ScCdNi₄ (No. 216) (ε_[001] = +2%, uniaxial) was studied in HSE, where its DOS near EF (about ±0.2 eV) equals 0.449 states/eV per atom, its energy difference ΔE with respect to the unstrained lattice equals 2.055 meV per atom and its longitudinal stress in uniaxial tension (+) or compression (−) equals 2.503 GPa. ZrVCu (Imma) was studied in SCAN (remark: doubtful: a missing or small moment may come from starting with too little spin, or none), where its DOS near EF (about ±0.2 eV) equals 1.463 states/eV per atom. Sc₃Pt₂Ga (No. 123) was studied in DFT-LDA, where its DOS near EF (about ±0.2 eV) equals 0.525 states/eV per atom. Zr3MoW2Si3 (Amm2) was studied in GGA-PBEsol, where its DOS near EF (about ±0.2 eV) equals 0.998 states/eV per atom, its G_VRH equals 96.60 GPa, its Young's modulus (Voigt–Reuss–Hill average) equals 249.1 GPa, its Poisson's ratio (Hill) equals 0.289, its polycrystalline longitudinal sound velocity equals 5.946 km s⁻¹ and its transverse sound velocity vt of the polycrystalline aggregate equals 3.237 km s⁻¹.